Calculated properties

formula, symmetry, case, method, remark, CBM effective mass [m₀]
geikielite (magnesium metatitanate), No. 148, -, LAK, doubtful, 4.00
GeSi3O8, No. 143, -, PBE+D3(BJ), -, 0.62
Tl6SiGeF14, Cmmm, at 6 GPa, revPBE, -, 0.47
HfTi3O8, No. 21, +1.5% uniaxial strain along [100], DFT (LDA), -, 0.59
Ca2F3Cl, No. 160, -, DFT-PBEsol, -, 0.57
MgHgZn2Te4, No. 115, -2.25% uniaxial strain along [100], DFT-PBE, -, 0.07
GaSc6InN8, No. 12, -, DFT-r2SCAN, -, 0.33
YSc3InN5, No. 8, "+3.6% uniaxial strain along [010], other dimensions held", DFT-r2SCAN, -, 0.42
Mg5S3Se2, No. 160, -, DFT-r2SCAN, -, 0.26
In7P4As3, No. 8, -, PBEsol+D3(BJ), -, 0.03
TaNbO5, Pm, "+2% uniaxial strain along [001], other dimensions held", DFT (LDA), doubtful, 0.71
Ca2CdSnF8, No. 99, -, PBE+D3(BJ), -, 0.79
ScGaGeSiO7, No. 1, -, r2SCAN+D3(BJ)-ATM, -, 0.47
K2ClBr, No. 99, -, AM05, -, 0.37
SrMgO2, No. 123, -, DFT-r2SCAN, -, 0.30
YGe2NbO8, No. 82, -2% uniaxial strain along [100], DFT-PBEsol, "doubtful: the k-points may have missed a band edge, or a crossing of bands", 1.98